Simulation summary

At the DFT-r2SCAN level, G-phase Nb$_{6}$Ni$_{16}$Ge$_{7}$ shows a total magnetic moment per atom of 0.00 μ_B/atom.